Computed values

| Crystal | Space group | System | Functional | Remark | Specific surface energy [J/m²] |
|---|---|---|---|---|---|
| tetragonal AgSnBi | I4mm, #107 | (100) surface, film thickness 6.7 Å | PET-OMat-S (machine-learned potential) | - | 0.33 |
| TaMo10 | C2/m | (100) surface, 5.6 Å film | PBEsol | - | 3.64 |
| hexagonal Au3Cu3Ga | P6_3/m, #176 | (0001) surface, film thickness 11.2 Å | vdW-DF3-opt1 | doubtful: it includes the strain energy of another functional's geometry | 1.18 |
| hexagonal MoRu2 | P6_3/mmc, #194 | (0001) surface, film thickness 6.5 Å | rMS-RPBEl | - | 2.36 |
| tetragonal CsNaTe | P4/nmm, #129 | (100) surface, film thickness 7.9 Å | r2SCAN+D4 | doubtful: it includes the strain energy of another functional's geometry | 0.34 |
| orthorhombic CdTe (cadmium telluride) | Pnma, #62 | (001) surface, film thickness 15.3 Å | LDA | doubtful: it includes the strain energy of another functional's geometry | 0.20 |
| RuSn4 | Ccce | (110) surface, 11.0 Å film | MS0 | doubtful: it includes the strain energy of another functional's geometry | 0.89 |
| NbRu5Al4 | P4/mmm | (110) surface, 6.4 Å film | r2SCAN | - | 2.47 |
| Ag2Ga2SSe3 | C2 | (100) surface, 16.3 Å film | r2SCAN | - | 0.66 |
| CaRuCuSi2 | I-4m2 | (100) surface, 6.0 Å film | LDA | doubtful: it includes the strain energy of another functional's geometry | 1.65 |
| trigonal UBi2O6 | P-3m1, #164 | (11-20) surface, film thickness 5.8 Å | r2SCAN | - | 0.45 |
| hexagonal BaRh2In | P6_3/mmc, #194 | (10-10) surface, film thickness 8.0 Å | optB88-vdW | doubtful: it includes the strain energy of another functional's geometry | 1.47 |